When InAsO₄ (C222₁, No. 20) is calculated with r2SCAN+D3(BJ)-ATM, the formation energy from the elements is -1.50 eV atom⁻¹. In experiments on InAsO4 (phase not stated), the formation enthalpy is -233.8 kcal/mol (298 K).
We ran HSE06 on TiMo3CN3 (P3m1) (remark: doubtful: it includes the strain energy of another functional's geometry) and found that its formation energy from the elements is -0.63 eV atom⁻¹.
We ran HSE06 on ordered TaZrGe₀.₅Si₀.₅ (P4mm, No. 99) and found that its formation energy from the elements is -0.34 eV atom⁻¹.
We ran LDA on CaGa₂O₄ (P2₁/m, No. 11) (remark: doubtful: it includes the strain energy of another functional's geometry) and found that its formation energy from the elements is -2.60 eV atom⁻¹.
We ran r2SCAN on Y2GeS (R-3m) and found that its formation energy from the elements is -1.72 eV atom⁻¹.
We ran PBEsol on Ti₂Sn₃S₄Se₆ (P3m1, No. 156) (remark: doubtful: it includes the strain energy of another functional's geometry) and found that its formation energy from the elements is -0.64 eV atom⁻¹.
We ran WC on CsInS₂ (I4̄m2, No. 119) and found that its formation energy from the elements is -1.06 eV atom⁻¹.
When Zr₃Al₃Si₂C₄ (P3̄m1, No. 164) is calculated with mBEEF, the formation energy from the elements is -0.30 eV atom⁻¹.
We ran r2SCAN+D3(BJ)+SOC on Y₄CuZn (P4/mmm, No. 123) and found that its formation energy from the elements is -0.18 eV atom⁻¹.
We ran PBEsol on Nb₂Mo₃Si (Cmmm, No. 65) and found that its formation energy from the elements is -0.18 eV atom⁻¹.
When TaVCSe₂ (P3m1, No. 156) is calculated with HSE06+D3(BJ), the formation energy from the elements is -0.83 eV atom⁻¹.
We ran rSCAN on SrCa₅O₆ (C2/m, No. 12) (remark: doubtful: it includes the strain energy of another functional's geometry) and found that its formation energy from the elements is -3.20 eV atom⁻¹.
We ran PBEsol on YMn₂O₆ (P3̄1m, No. 162) and found that its formation energy from the elements is -2.23 eV atom⁻¹.
When MgIn2HfO6 (R3) is calculated with r2SCAN, the formation energy from the elements is -2.60 eV atom⁻¹.
We ran r2SCAN+rVV10 on β-Al₂TiO₅ (Cmcm, No. 63) and found that its formation energy from the elements is -3.34 eV atom⁻¹. Experimentally, it has a formation enthalpy of -2607 kJ/mol (298 K).
We ran r2SCAN on Mn₃Co₄Ge (I4/mmm, No. 139) and found that its formation energy from the elements is -0.22 eV atom⁻¹.
When KAuSe₂ (P4/mbm, No. 127) is calculated with PBEsol, the formation energy from the elements is -0.57 eV atom⁻¹.
When Ti₃Pt₂Si (P4/mmm, No. 123) is calculated with TM, the formation energy from the elements is -0.82 eV atom⁻¹.
When Ge₃Pb₃C₂ (Cm, No. 8) is calculated with r2SCAN, the formation energy from the elements is 0.69 eV atom⁻¹.
When Ca₃PtAl₃Sn₂ (P6̄2m, No. 189) is calculated with WC, the formation energy from the elements is -0.70 eV atom⁻¹.
We ran HSE06 on Na₃AgLi₂Sb₂ (P3m1, No. 156) and found that its formation energy from the elements is -0.50 eV atom⁻¹.
When ScZnGa2 (R-3m) is calculated with HSE06 (remark: doubtful: it includes the strain energy of another functional's geometry), the formation energy from the elements is -0.34 eV atom⁻¹.
When HgSb2S4 (C2/m) is calculated with rVV10, the formation energy from the elements is -0.35 eV atom⁻¹.
We ran PBEsol on In4AlP5 (Imm2) and found that its formation energy from the elements is -0.28 eV atom⁻¹.
We ran r2SCAN on ordered Sc₂Hf₀.₅Zr₀.₅N₂ (C2/m, No. 12) and found that its formation energy from the elements is -1.69 eV atom⁻¹.
When CaNiZn₄ (P6̄m2, No. 187) is calculated with optPBE-vdW, the formation energy from the elements is -0.27 eV atom⁻¹.
When Ba4PdPt3Te4 (C2) is calculated with r2SCAN, the formation energy from the elements is -1.30 eV atom⁻¹.
When Hg₃Be₅S₅Se₃ (P3m1, No. 156) is calculated with LDA (remark: doubtful: it includes the strain energy of another functional's geometry), the formation energy from the elements is -0.59 eV atom⁻¹.
When LaNiGa₃ (I4mm, No. 107) is calculated with HSE06, the formation energy from the elements is -0.69 eV atom⁻¹.
We ran vdW-DF-C09 on Pd₃B₂ (R3̄c, No. 167) and found that its formation energy from the elements is -0.16 eV atom⁻¹.
When Sr₃BPO₃ (P6₃/mmc, No. 194) is calculated with r2SCAN, the formation energy from the elements is -2.57 eV atom⁻¹.
When TaAl₂ (Cmcm, No. 63) is calculated with PBEsol, the formation energy from the elements is -0.25 eV atom⁻¹.